PBEsol gives the (100) orthorhombic Si3CGe2 surface (space group Imm2) (7.2 Å thick film) a workfunction of 4.82 eV.

PBE predicts that a thin film exposing the (100) face of FeNaAs (around 14 Å in thickness, indices relative to the ordered structure's axes) (remark: doubtful: the cells may be in different spin or electronic states, so their differences needn't come from the stated change) has a workfunction of 3.41 eV.